Simulation summary

LiBaAs (lithium barium arsenide) [P-6m2, #187] by r²SCAN+rVV10 → constant-volume specific heat (Cv, 298 K) 0.314 kJ/(kg K)
RbSm$_2$CuSe$_4$ (rubidium samarium copper selenide) [Cmcm, #63] by r²SCAN and r²SCAN+rVV10 → maximum polar-mode LO frequency ω$_{LO}$ 216 1/cm
spinel Hf$_3$N$_4$, at 600 K by DFT-r2SCAN → phonon frequency below which 50% of the heat is carried 51 1/cm, phonon frequency below which 90% of the heat is carried 197 1/cm
intermetallic YZnGa [P6$_3$/mmc, #194] by DFT-r2SCAN → percentage lattice strain Δa/a at 1% volume dilatation 0.22, Δc/c$_0$ in percent at a ΔV/V$_0$ of 1% 0.55